Calculated properties

Within r²SCAN, Pt3 Tl2 (space group P63/mmc, no. 194) is found to have a density of 13.76 g cm⁻³, a signed distance to the hull of all other phases (positive above) of 189 meV atom⁻¹, an E_coh per atom of 4.21 eV/atom and a DOS at the Fermi level of 0.62 per eV per atom.
Within r²SCAN, N5 Sc4 Zr1 (space group I4/m, no. 87) is found to have a calculated Eg of 0.00 eV.
Within r²SCAN, Al1 Re3 Sc1 Ta1(0001) (space group P63mc, no. 186) is found to have a surface energy σ of 2.44 J/m².
Within r²SCAN, La2 S3 (space group I-42d, no. 122) is found to have a calculated Eg of 2.26 eV. In experiments on La2 S3 (phase not stated), the band gap is 2.91 eV.
Within r²SCAN, F48 Mg1 Na15 Rh8(10-10) (space group P312, no. 149) is found to have a surface energy σ of 0.31 J/m².
B4 Cr5(001) (space group P42/mmc, no. 131) was studied in r²SCAN, where its surface energy σ equals 2.55 J/m².
Br4 Cs2 Sr1 (space group Cmce, no. 64) was studied in r²SCAN, where its density equals 3.51 g cm⁻³, its signed distance to the hull of all other phases (positive above) equals 16 meV atom⁻¹ and its E_coh per atom equals 3.42 eV/atom.
Al2 Cd2 O5 (space group Ima2, no. 46) was studied in HSE06, where its calculated min. direct gap equals 2.53 eV and its calculated E_gap with SO coupling equals 2.53 eV.
Br18 Cs6 In1 Pb5 (space group P-1, no. 2) was studied in r²SCAN, where its electronic contribution to the dielectric constant from r2SCAN equals 4.14.
As2 Ga1 Li1 S2 Sr3 (space group P2/m, no. 10) was studied in r²SCAN, where its incompressibility equals 51 GPa.
Au1 Fe2 (space group I4/mmm, no. 139) was studied in r²SCAN, where its incompressibility equals 162 GPa.
purple plague (AuAl2) (space group Fm-3m) was studied in r²SCAN, where its incompressibility equals 119 GPa.
Within r²SCAN, Cs1 O6 U1 V1 (space group P21/c, no. 14) is found to have a density of 5.42 g cm⁻³, a signed distance to the hull of all other phases (positive above) of -67 meV atom⁻¹ and an E_coh per atom of 6.04 eV/atom. In experiments on Cs1 O6 U1 V1 (P21/c), the density is 5.51 g/cm³ (margaritasite).
Within r²SCAN, Ca2 O5 Si1 Sr1(112) (space group P-4c2, no. 116) (remark: on (112), C next to Ca and Sr, H to Ca, O and Sr) is found to have a r2SCAN CH4* dissociation barrier of 0.72 eV, a r2SCAN CH4(g) dissociative chemisorption barrier of 0.55 eV and a transition-state (TS) energy for CH4 splitting at the r2SCAN level of 0.55 eV.
Within r²SCAN, Ga1 N1 Zr3 (space group Cmcm, no. 63) is found to have an incompressibility of 153 GPa.
Cs1 Cu2 P1 S4 (space group Pmn21, no. 31) was studied in HSE06, where its calculated min. direct gap equals 2.78 eV.